Simulation summary

According to PBE0-D3(BJ), the gas-phase reaction MnBr2 → MnBr + Br has a R(Mn-Br_LG) in the reactant, LG = leaving group of 2.317 Å, a sum of Wiberg-Mayer bond orders to the leaving ligand of 0.63, a relaxed force constant of the bond that breaks of 193 N/m, an atoms-in-molecules (AIM) charge on the leaving ligand in the reactant of -0.63 e and an electronic dissociation energy to unrelaxed fragments of 396 kJ mol⁻¹.